Calculated properties

Sr5As2O2 (space group Ima2)
functional: r²SCANh, of the electrons alone, at long wavelengths
birefringence Δn: 0.079
n: 2.360